Compound  Symmetry  Method  Wavenumber of the lowest-lying optical phonon at the Brillouin zone centre (negative if imaginary) [cm-1]
In$_3$Pd$_3$Sn$_2$  R3m  PET-OMat-S (machine-learned potential)  37.56